First-principles data

| Crystal | System | Functional | Remark | Mean reaction energy between zero coverage and this coverage [eV] |
|---|---|---|---|---|
| Cl-covered Pd(100) at a coverage of 0.8 Cl atoms/nm², starting from the clean surface | reaction HCl(g) → Cl(surface) + 1/2 H2(g), 1.21 nm² cell | r²SCAN+rVV10 | this method missed its lab check; its electronic state is in doubt; r2SCAN+rVV10's magnetism here may be an artefact | -1.45 |